With HSE06+D3(BJ), we obtain for an O vacancy with 2 N in place of 2 O beside it near the interface of amorphous HfO2 on monolayer WS2 (1.1 Å into the amorphous HfO2 from interface 1) (remark: one site in one model) a total spin moment in charge state 0 of 0.00 Bohr magnetons.
Calculations on a missing Si atom near the SiO₂/4H-SiC(1-100) interface (5.5 Å into the 4H-SiC from interface 1, at a site bonded to 4 C) with HSE06 hybrid DFT (remark: one site in one model) yield a total spin moment in charge state -2 of 2 Bohr magnetons, a d(C–C), shortest across the vacancy in the -2 charge state of 3.25 Å and a Hirshfeld spin on the main spin-bearing atom, C, q = -2 of 0.54 Bohr magnetons.